* hexagonal titanium [P6/mmm], neutral titanium vacancy (VTi) (14-fold site), 36 atoms/cell: DFT (PBEsol) mean outward shift of the defect site's first shell of neighbours 0.007 Å, largest shift of a host atom 0.011 Å
* tetragonal Cs₂CdF₄ [I4/mmm]: PW91 calculated band gap 4.08 eV
* In3As2Sb [I-4m2], (100) surface, 4.4 Å film: DFT (PBEsol) ionization potential 4.85 eV
* HfSn3O8 [Cmmm], neutral Hf-on-Sn antisite (site 1 of 2), 24-atom cell, from the pure elements: DFT (PBEsol) (remark: doubtful: it includes the strain energy of another functional's geometry) formation energy -5.09 eV